Simulation summary

According to SCAN, the (110) surface of zircon-type ScAsO4 (space group I41/amd) (9.5 Å film) has a computed smallest valence-to-conduction band gap at the same k-point of 3.969 eV.
At the HSE06 level, CsTlZn2Sb2(11-20) (space group P-3m1) (6.8 Å film) shows a computed smallest valence-to-conduction band gap at the same k-point of 0.932 eV.
According to OFR2, Mn4SnO8 (space group C2/m) (remark: not the ground state) has a computed maximum gap around the Fermi energy of 0.412 eV and a computed ε(lowest unoccupied) − ε(highest occupied) of 0.412 eV.
At the PBEsol level, Sc4Ru3Rh (space group Fmmm) shows an atomic volume of 15.9 Å³ per atom.
According to PBEsol, lutetium on the strontium site (3-fold site) in Sr2ZnAsBi (space group P-1) (1 in 12) has an energy of substitution of 0.70 eV.
According to r2SCAN, Co25Pb2 (space group I4/mmm) (middle pair) (remark: doubtful) has a total spin magnetic moment of the cell of 44.74 μ_B and a binding energy Eb of the defect pair (negative for attraction) of -0.513 eV.
At the TM level, Hf2W2C3 (space group P-1) shows a density of states N(E) averaged over approximately EF ± 0.4 eV of 0.378 states/eV per atom.
According to HSE06, the (001) surface of Cd2SiO4 (space group Fddd) (11.8 Å film) has an average nearest-neighbor distance ⟨dNN⟩ of 1.804 Å, a film thickness (nucleus to nucleus) of 10.49 Å and a shortest interatomic contact of 1.636 Å.